Simulation summary

PBEsol ΔSCF on r2SCAN+rVV10 geometries predicts that a C atom (in C16H41N4Nb; bonded to N and 3 C) of reacted Nb(NtBu)(NEt2)3 (turned into C16H41N4Nb (with H2 from the slab, on O)) on hydroxylated α-cristobalite SiO2(101) (single silanols, 4.9 OH/nm²) (adsorption density 0.61 nm⁻²) (remark: not checked against measurements; other products may be lower) has a core-level C 1s binding-energy shift (relative to C bonded to N and 3 C in gaseous Nb(NtBu)(NEt2)3) of 0.71 eV. PBEsol ΔSCF on r2SCAN+rVV10 geometries predicts that a C atom (bonded to H and 2 C; one of 3 alike) of intact adsorbed pyridine on bare, unpassivated (001) surface of the monoclinic polymorph of HfO2 (adsorption density 0.95 nm⁻²) (remark: not checked against measurements; the surface is metastable, as it has a lower form; a bond of the surface opens) has a core-level C 1s binding-energy shift (relative to C bonded to H and 2 C in gaseous pyridine, 1.39 and 1.39 Å from its heavy neighbours) of 0.37 eV. r2SCAN ΔSCF on r2SCAN+rVV10 geometries gives a C atom (bonded to 3 H and C) of intact adsorbed Si(nPr)Cl3 on Ru(0001)-(2×2) with 0.25 ML of O in hcp sites (adsorption density 0.99 nm⁻²) (remark: not checked against measurements; at best metastable, as a reacted form is lower) a core-level C 1s binding-energy shift (relative to C bonded to 3 H and C in gaseous Si(nPr)Cl3, after adding the adsorbate-free surface's work function) of -1.34 eV, an initial-state part of the C 1s shift (relative to C bonded to 3 H and C in gaseous Si(nPr)Cl3, after adding the adsorbate-free surface's work function) of 1.08 eV and a final-state (screening) part of the C 1s shift (relative to C bonded to 3 H and C in gaseous Si(nPr)Cl3, after adding the adsorbate-free surface's work function) of -2.42 eV.